{"formula": "NaCl-type strontium sulphide", "xc": "G0W0 from r²SCAN", "calculated difference between the direct and fundamental G0W0 band gaps without excitonic effects [eV]": 0.53}
{"formula": "monoclinic K2MoO4 (dipotassium molybdate)", "sg": "C2/m, monoclinic", "xc": "G0W0 from r²SCAN", "calculated difference between the direct and fundamental G0W0 band gaps without excitonic effects [eV]": 0.22}
{"formula": "tetragonal Ti4SnO10", "sg": "P42/mnm, tetragonal", "xc": "G0W0 from r²SCAN", "calculated difference between the direct and fundamental G0W0 band gaps without excitonic effects [eV]": 0.00}
{"formula": "orthorhombic Ca2SnO4 (calcium orthostannate)", "sg": "Pbam, orthorhombic", "xc": "G0W0 from r²SCAN", "calculated difference between the direct and fundamental G0W0 band gaps without excitonic effects [eV]": 0.03}
{"formula": "CaSiTeO6", "sg": "P312", "xc": "G0W0 from r²SCAN", "calculated difference between the direct and fundamental G0W0 band gaps without excitonic effects [eV]": 0.30}
{"formula": "monoclinic AcSBr", "sg": "P21/c, monoclinic", "xc": "G0W0 from r²SCAN", "calculated difference between the direct and fundamental G0W0 band gaps without excitonic effects [eV]": 0.12}
{"formula": "alpha-Al2O3", "sg": "R-3c", "xc": "G0W0 from r²SCAN", "calculated difference between the direct and fundamental G0W0 band gaps without excitonic effects [eV]": 0.00}
{"formula": "orthorhombic Ba2BiInS5", "sg": "Cmc21, orthorhombic", "xc": "G0W0 from r²SCAN", "calculated difference between the direct and fundamental G0W0 band gaps without excitonic effects [eV]": 0.45}
{"formula": "tetragonal MgZnSnO4", "sg": "P4122, tetragonal", "xc": "G0W0 from r²SCAN", "calculated difference between the direct and fundamental G0W0 band gaps without excitonic effects [eV]": 0.17}
{"formula": "tetragonal BaLa2MgO5", "sg": "I4/mcm, tetragonal", "xc": "G0W0 from r²SCAN", "calculated difference between the direct and fundamental G0W0 band gaps without excitonic effects [eV]": 0.00}